Simulation summary

Compound & System & Theory & Remark & Bader charge of Sn [e] & Volume of the Bader basin of Sn [Å^3] & Magnetic moment of the tin atom, m(Sn) [μ_B] & Nearest-neighbor distance of Sn [Å] \\
\hline
W-site Sn in amorphous Ta$_{40}$W$_{35}$Si$_{25}$ & mean across local environments, one per site & r2SCAN & a learned potential made the glass & -0.26 & 18.6 & 0 & 2.60 \\